First-principles data

formula  symmetry  functional  remark  formation energy [eV/atom]
Co2Pd3Ni  P3m1  DFT-HSE06  doubtful: it includes the strain energy of another functional's geometry  -0.12